{"compound": "gas-phase ion-pair formation e⁻ + SiMe2(nPr) → SiMe2⁻ + nPr⁺ (rearranged) + e⁻", "method": "B2GP-PLYP-D3(BJ)//ωB97X-D3(BJ)", "remark": "not checked against measurements", "thermochemical threshold at 0 K [eV]": 9.31}
{"compound": "amorphous Al2O3 film on amorphous InGaZnO4", "system": "O atom (bonded to 3 Al at 1.77 to 1.82 Å; 1.4 Å into the amorphous Al2O3 from the interface) in a stack", "method": "PBEsol ΔSCF on HSE06 geometries", "remark": "atoms' shifts narrowly missed their lab check; one small model of the interface; the band offset between the layers probably has the wrong sign", "O 1s chemical shift from the average binding energy in the bulk-like region of the amorphous InGaZnO4 [eV]": 1.22, "initial-state contribution to the O 1s core-level shift relative to the mean line inside the amorphous InGaZnO4 [eV]": -0.17, "O 1s binding-energy shift due to final-state effects (reference: average line inside the amorphous InGaZnO4 film) [eV]": 1.39}